Simulation summary

| Compound | Space group | System | Method | Result |
|---|---|---|---|---|
| TaMoO | P4/mmm | - | r2SCAN | calculated VBM–CBM gap 0.0 eV |
| Zr2NI2 | P-3m1 | - | rev-vdW-DF2 | formation energy from the elements -1.2 eV atom⁻¹ |
| Ni4Sb3Te2 | P63/mmc | - | r2SCAN | density 8.00 g/cm3; decomposition energy (negative if stable) 4 meV atom⁻¹; cohesive energy Ec 3.68 eV atom⁻¹; electronic DOS g(EF) 0.41 per eV per atom |
| Ag2Be2SnS5 | P21 | - | r2SCAN+rVV10 | calculated direct band gap 1.72 eV |
| MoB2O6 | P2 | - | r2SCAN | density 3.17 g/cm3; cohesive energy Ec 6.19 eV atom⁻¹ |
| BaCo2O3 | I41/amd | - | r2SCAN | calculated VBM–CBM gap 1.2 eV |
| VO2 | P42/m | - | r2SCAN+U | largest atomic magnetic moment 0.82 μ_B; magnetic polarization J 0.39 T; energy change from FM to the most stable non-FM ordering 5 meV per magnetic atom |
| Ca2Co3RuGa3Ge | Pmm2 | double counting: fixed, bands: r2scan, kelvin: 600 | r2SCAN+DMFT at 600 K with a fixed double counting | minimum of the magnetic-ion character at the VBM and at the CBM (DMFT, 0 if gapless or if the gap is set by a wide band) 0.00 % |